| Formula | Space group | Functional | Result |
|---|---|---|---|
| tetragonal Ge2TeS | P4/mmm | GGA-PBE | highest zone-centre vibration of the computed cell 125.6 cm⁻¹ |
| YLuSc2O6 | R3 | GGA-PBEsol | highest zone-centre vibration of the computed cell 637.9 cm⁻¹; energy of mixing from YSc3O6 and YLu3O6 in the R3 structure 10.71 meV/atom; shear modulus (Hill average) 76.64 GPa; Young's modulus (Hill average) 193.8 GPa; elastic constant C11 303.1 GPa; elastic constant C12 118.9 GPa |
| rhombohedral AlYO3 | R-3c | LDA | highest zone-centre vibration of the computed cell 786.3 cm⁻¹ |
| tetragonal Cd2TeSe | P-4m2 | GGA-PBE | highest zone-centre vibration of the computed cell 159.8 cm⁻¹; energy of mixing from CdTe and CdSe in the F-43m structure 13.38 meV/atom |